Calculated properties

When MoTe₂ (molybdenum(IV) telluride) [P6₃/mmc] (temperature: 600, bands: hse06, doping: 19) is calculated with Boltzmann transport at a constant relaxation time (r²SCAN's bands fitted to HSE06's, with spin-orbit coupling), the Seebeck coefficient at 600 K and a hole concentration of 10¹⁹ cm⁻³ in the constant relaxation time approximation is 496 μV/K, the hole conductivity effective mass at 600 K and a carrier concentration of 10¹⁹ cm⁻³ is 1.30 m_e, the hole Fermi-surface complexity factor (carrier density 10¹⁹ cm⁻³, T = 600 K) is 2.5, the peak thermoelectric power factor (PF) for holes at 600 K with a constant relaxation time of 10 fs is 41.6 μW/(cm K²), the p-type PF_max (best axis, 600 K, τ = 10 fs) is 57.5 μW/(cm K²) and the ratio of the maximum p-type power factor along the best axis to the worst-axis power factor at the same carrier concentration and 600 K is 5.6.

When alpha-stannous sulfide [Pnma] (temperature: 600, bands: hse06, doping: 19) is calculated with Boltzmann transport at a constant relaxation time (r²SCAN's bands fitted to HSE06's, with spin-orbit coupling), the Seebeck coefficient at 600 K and a hole concentration of 10¹⁹ cm⁻³ in the constant relaxation time approximation is 397 μV/K, the hole conductivity effective mass at 600 K and a carrier concentration of 10¹⁹ cm⁻³ is 0.57 m_e, the hole Fermi-surface complexity factor (carrier density 10¹⁹ cm⁻³, T = 600 K) is 2.7, the peak thermoelectric power factor (PF) for holes at 600 K with a constant relaxation time of 10 fs is 22.0 μW/(cm K²), the p-type PF_max (best axis, 600 K, τ = 10 fs) is 40.7 μW/(cm K²) and the ratio of the maximum p-type power factor along the best axis to the worst-axis power factor at the same carrier concentration and 600 K is 5.9.